Calculated properties

The (101) surface plane of Ni1 Ru4 Y5 (#123) (6.6 Å thick layer) was studied in MVS, where its workfunction equals 3.31 eV.
Within DFT (PBEsol), a (110) film of Ta2 W1 (thickness ≈ 9 Å, indexed as {611} in the underlying cubic cell, Mn substituted for the outermost W) is found to have a workfunction of 3.97 eV.
Within r²SCAN+D3(BJ)-ATM+SOC, the (10-10) surface plane of Cu2 Pt1 (#164) (9.2 Å thick layer) is found to have a workfunction of 4.97 eV.
Within optB88-vdW, the (100) surface of BaNiSi (P4/nmm) (12.0 Å film) is found to have a workfunction of 2.26 eV.